Simulation summary

PET-MAD-S 1.6+D3(BJ) (machine-learned potential) predicts that a neutral Hf interstitial in HfZrSn2S8 (space group C2/m) (24-atom cell, from the pure elements) (remark: doubtful: a label or description may not fit the structure that was computed) has a formation energy of -3.66 eV.
DFT (PBEsol) gives a neutral Ga_In center in ordered In0.5Ga0.25Al0.25Sb (space group P-4m2, no. 115) (32-atom cell, from the pure elements) a formation energy of -0.06 eV.
MS0 gives a neutral B_i center in Ti2TaC2Si (space group P-3m1, no. 164) (48-atom cell, from the pure elements) (remark: doubtful: it includes the strain energy of another functional's geometry) a formation energy of 1.14 eV.
HSE06 hybrid DFT gives a neutral Se_Ge center in Y6Ge2As3Se (space group P-1, no. 2) (36-atom cell, from the pure elements) (remark: doubtful: it includes the strain energy of another functional's geometry) a formation energy of -3.54 eV.
r2SCAN+D3(BJ) predicts that a neutral Mg vacancy (12-fold site) in SrMg8Zn4 (space group C2/m) (26-atom cell, from the pure elements) has a formation energy of 1.17 eV.
HSE06 hybrid DFT gives a neutral La_Al center (4-fold site) in Al2Pd2La (space group P4/nmm, no. 129) (30-atom cell, from the pure elements) (remark: doubtful: it includes the strain energy of another functional's geometry) a formation energy of 1.37 eV.
HSE06 hybrid DFT predicts that a neutral In_P center (site 3 of 4) in GaIn6P4As3 (space group P1, no. 1) (28-atom cell, from the pure elements) (remark: doubtful: it includes the strain energy of another functional's geometry) has a formation energy of 2.68 eV.
MACE-MPA-0 (machine-learned potential) predicts that a neutral Ga_Al center in ordered Ga0.75Al0.25P (space group I2_12_12_1, no. 24) (32-atom cell, from the pure elements) has a formation energy of 0.39 eV.